Within r²SCAN+rVV10, TlCuHfSe3 (Cmcm) is found to have a theoretical density of 8.15 g/cm^3, a signed distance to the hull of all other phases (positive above) of -16 meV per atom and an E_coh of 4.54 eV/atom.